Computed values

FeCo2NiB2 in Cm, monoclinic by DFT-PBEsol → mean distance from Fe to its 15 nearest neighbours 2.443 Å, mean distance from Co to its 15 nearest neighbours 2.441 Å